- Ta2AlC MAX phase, neutral V_Al defect, 32-atom supercell, elemental reference states: PBEsol formation enthalpy 3.3 eV